DFT results

Compound; Space group; System; Theory; Remark; Result
CsMgAlCl6; #149; -; r2SCAN+rVV10; -; "density 2.50 g/cm³; cohesive energy 3.68 eV/atom"
Ba2CaF6; #71; -; DFT-HSE06; -; calculated band gap 8.66 eV
Na11Mn8(AsO4)As8; #3; -; DFT-r2SCAN; -; magnetic moment 0.00 μB per atom
NaMgF3; Pm-3m; -; DFT-r2SCAN; -; electronic permittivity by r2SCAN 1.87
KFe2As2; #139; -; DFT-PBE; -; volume 20.8 Å³ per atom
sodium hexachlorotitanate(III); #14; -; DFT-r2SCAN; -; volume 22.9 Å³ per atom
LiMnVO4; #63; gap: HSE06, wavelength: 589, thickness: 500; an independent-particle absorption spectrum (r2SCAN+U, shifted to HSE06's gap); -; "calculated height of the onset of absorption above the band gap 0.09 eV; spread of the onset of absorption between polarisations 0.02 eV; absorption coefficient at 589 nm 0.00 per μm; limiting solar efficiency of a film 500 nm thick 0.8 %; refractive index at 589 nm 2.18; birefringence at 589 nm 0.095"
MnNiPt; #62; -; DFT-PBE; -; magnetic moment 0.00 μB per atom
RbCuFeF7; #14; -; r2SCAN+U; -; "density 4.05 g/cm³; energy above competing phases -2 meV/atom"
Cs2CoMnO4; #82; -; r2SCAN+rVV10; -; formation energy -1.73 eV per atom
GdFeB4; #55; -; DFT-r2SCAN; the magnetic order is undecided; "largest atomic moment 6.96 μB; magnetisation 1.09 T; size of the spin polarisation at Fermi level 21 %; lead of parallel spins over the best other order -28 meV per magnetic atom"
SrCdHf2O6; #26; -; G0W0 with spin-orbit coupling; -; calculated band gap 4.88 eV